ωB97M-V/C-PCM//B3LYP-D4 gives the Ge-Si oxidation reaction of Ge(GeH$_3$)$_2$(OH)-SiH$_3$ (a molecular model of SiGe) with aqueous peroxyacetic acid (3 extra explicit H2O, [etchant] = 1 M, multistep oxidation pathway) (remark: this method missed its lab check; the vibrations don't confirm a saddle) a ΔG of TS1 for Si-O bond formation at 25 °C with respect to the separate reactants of 79.0 kJ/mol.
r2SCAN-D4/SMD//B3LYP-D4 gives the aqueous oxidation of the Si-H bond of Si(NH2)3-H (a cluster model of hydrogen-rich nitride or polysilazane) by peracetic acid (3 extra explicit H2O, [etchant] = 1 M, multistep oxidation pathway) (remark: this method missed its lab check; the vibrations don't confirm a saddle) a ΔG of TS1 for Si-O bond formation at 25 °C with respect to the separate reactants of 17.2 kJ/mol.
ωB97M-V/C-PCM//B3LYP-D4 predicts that neutral aqueous hydrolysis of SiH$_2$(OH)–GeH$_3$ (a cluster mimicking SiGe) at the Si–Ge bond (pure water, 3 explicit water molecules added, via the associative pathway) (remark: this method missed its lab check; in ωB97M-V/SMD it lies below a neighboring minimum, so is no barrier from that side) has a ΔG$_{TS1}$ vs. isolated reactants (Si–O bond making plus 2 H transfers, T = 25 °C) of 84.8 kJ/mol and a ΔG‡(TS2) with respect to the separated reactants for Si–Ge bond scission at 25 °C of 88.0 kJ/mol.
ωB97M-V/C-PCM//B3LYP-D4 predicts that the aqueous cleavage of the Si-O bond of Si(OSiH3)F2-OSiH3 (a cluster model of SiO2) by HO2⁻ (keeping its O-O bond) (3 further explicit waters, etchant at 1 mol/L, associative path) (remark: this method missed its lab check; no saddle was found, so a constrained structure stands in for it) has a ΔG of TS1 for Si-O bond formation at 25 °C with respect to the separate reactants of 29.5 kJ/mol.